Simulation summary

With r²SCAN shifted to the HSE06 gap, we obtain for Rb4V6O12(TeO6)(TeO3)2 in R-3c, no. 167 a refractive index at 589 nm (across c) of 1.96 and a refractive index at 589 nm (along c) of 1.98.